First-principles data

1. C4H4BrN2O3Rb (P21/c): r²SCAN+rVV10 quadrupole coupling size (Br) 36.5 MHz, highest NQR line (Br) 19.6 MHz
2. Rh2YGeSi (#107): r²SCAN quadrupole coupling size (Ge) 7.65 MHz, highest NQR line (Ge) 1.28 MHz, field gradient Vzz (Si) 1.82 ×10²¹ V/m², field gradient's asymmetry (Si) 0.00
3. CuRh9V2 (#123): r²SCAN quadrupole coupling size (Cu) 6.76 MHz, highest NQR line (Cu) 3.38 MHz
4. Rb2GaTiBr6 (P21/c): r²SCAN+U+rVV10 quadrupole coupling size (Ga) 1.25 MHz, highest NQR line (Ga) 0.645 MHz, field gradient Vzz (Ti) 8.35 ×10²¹ V/m², field gradient's asymmetry (Ti) 0.17, quadrupole coupling size (Ti) 49.9 MHz, highest NQR line (Ti) 10.7 MHz
5. AlAsTe (#29): r²SCAN quadrupole coupling size (As) 219 MHz, highest NQR line (As) 109 MHz, field gradient Vzz (Te) 42.9 ×10²¹ V/m², field gradient's asymmetry (Te) 0.02
6. ZrK2TeS2 (#63): r²SCAN+rVV10 quadrupole coupling size (Zr) 35.6 MHz, highest NQR line (Zr) 10.5 MHz, field gradient Vzz (Te) -1.93 ×10²¹ V/m², field gradient's asymmetry (Te) 0.27, field gradient Vzz (S) 0.60 ×10²¹ V/m², field gradient's asymmetry (S) 0.22
7. Zn2AuGaTe4 (I-42m): r²SCAN+rVV10 quadrupole coupling size (Ga) 3.69 MHz, highest NQR line (Ga) 1.84 MHz, field gradient Vzz (Te) 17.7 ×10²¹ V/m², field gradient's asymmetry (Te) 0.25
8. C11H8BrNO3 (#2): r²SCAN+rVV10 quadrupole coupling size (Br) 548 MHz, highest NQR line (Br) 274 MHz